## NH3 adsorbed on α-cristobalite SiO2(101) with 4.9 NH2 per nm², coverage 0.61 per nm², intact
r2SCAN+rVV10 results
remark: not checked against measurements; the surface is metastable, as it has a lower form
binding energy to the surface (negative if bound): -0.42 eV

## gaseous As(OH)2⁺, singlet, cation of: dihydroxoarsenic
ωB97X-D3(BJ) results
energy of zero-point vibrations: 0.769 eV
min. harmonic vib. freq.: 313 cm^-1
highest harmonic vibrational frequency: 3766 cm^-1